* CuAl3O5 (space group P21/m): r²SCAN mean atomic volume 10 Å3/atom
* Ge3N4 (space group Cmcm), (112) surface: r²SCAN (remark: perhaps lowered by a distortion) surface energy per unit area 0.2 J/m²